Formula  Space group  Theory  Average Ag Bader charge [e]  Average In Bader charge [e]
AgIn2  I41/amd  r²SCAN  -0.29  0.15